Simulation summary

Within HSE06-D3(BJ)//r2SCAN+rVV10 with a ωB97M-V cluster correction, the etch step (*N)2(*NH)SiF + H2O(g) → (*N)2SiF(OH)···*NH2 (H2O adding across the Si-N back bond (to *NH)) on β-Si3N4(0001) with 6.0 OH and 6.0 NH per nm² (1.50 nm² cell) (remark: r2SCAN+rVV10 missed its lab check on barriers; the surface is metastable, as it has a lower form) is found to have a barrier height ΔE‡ above the adsorbed pre-reaction complex of 1.98 eV, a transition state energy E_TS referenced to the free reactants of 1.44 eV and a reverse activation energy of 0.79 eV.
Within RPBE + transition-state theory with an assumed prefactor, the Al adatom on Al/Ru-terminated CsCl-type RuAl(211) (ideal cut) (remark: the same calculation in r2SCAN missed its lab check on pure metals' adatoms; no saddle was resolved above the path's highest minimum; the saddle point is unconfirmed; this ideal face wouldn't be stable in equilibrium; uses lower magnetic states in which it wasn't relaxed) is found to have a base-10 logarithm of the defect diffusion coefficient (cm²/s) parallel to [01-1] at 300 °C of -16.7.
Within rev-vdW-DF2, Ti5Si4 (No. 92) is found to have a volume of 15.1 Å3/atom.
The band of the rock of CH3 bonded to N (mixed with the antisymmetric deformation of CH3 bonded to N; the highest in wavenumber of 3 such; one mode per cell) at the reacting site after the step SiMe3(NMe2) → SiMe3* + NMe2* on adsorbate-free Si(100) with tilted dimers in a p(2×2) arrangement (in-plane cell area of 1.2 nm²) was studied in r2SCAN+rVV10 (remark: not checked against measurements; this method's intensities are noisy on Si and Ge, and weak ones by twofold or more; the product may have lower forms), where its infrared band strength per cell for out-of-plane polarisation equals 9.2 km/mol.
Within PBEsol ΔSCF on r2SCAN+rVV10 geometries, a Hf atom (bonded to 4 F, and to 2 O of the surface) of intact adsorbed HfF4 on non-crystalline SiO2 carrying 4.1 OH per nm² of surface (0.69 nm⁻² coverage) (remark: its lab check passed, but had no case like this; one small patch, and a learned potential made the glass; the surface is metastable, as it has a lower form; its calibration, in a metal, may not carry over; less sure for a transition metal in a compound) is found to have a Hf 4f7/2 core-electron binding energy (CEBE) from the adsorbate-free substrate's vacuum level on a scale anchored to one measured line of 22.84 eV.
Germanium replacing zirconium in m-ZrO2 (charge +1, spin 1/2, about C1 symmetry, nucleus: Ge with 6 O at 1.85 to 2.18 Å, part of the defect, 2.88 Å from the atom with the most spin) was studied in DD-PBE0 on HSE06 geometries, where its C_Q(⁷³Ge) equals -22.6 MHz and its Voronoi spin population of the atom equals -0.003 electrons.
Within hybrid DFT (HSE06), boron replacing oxygen in tetragonal SnO (remark: this charge state isn't settled) is found to have a nearest-neighbor B-O distance (charge state +2) of 1.31 Å, an off-centre displacement of the B atom at charge +2 of 0.70 Å, a nearest-neighbor B-Sn distance (charge state -1) of 2.22 Å and an off-centre displacement of the B atom at charge -1 of 0.08 Å.
Within r2SCAN molecular dynamics, one impact of a neutral 15 eV Ar atom on clean Mo(110) surface (normally incident on a substrate at 0 K, aimed 0.1 Å off the center of the widest hollow among the outermost atoms, along a line 1.56 and 1.72 Å from two top-layer molybdenum atoms, depths from the outermost substrate atom, negative on the vacuum side) (remark: one trajectory, not a mean) is found to have a distance from the projectile to the nearest atom at 49.9 fs of 1.92 Å, a distance from the projectile to the nearest atom at 77.5 fs of 2.74 Å, a distance from the projectile to the nearest atom at 96.1 fs of 3.20 Å, a distance from the projectile to the nearest atom at 113.1 fs of 3.58 Å, a distance from the projectile to the nearest atom at 129.8 fs of 3.99 Å and a distance from the projectile to the nearest atom at 146.4 fs of 4.47 Å.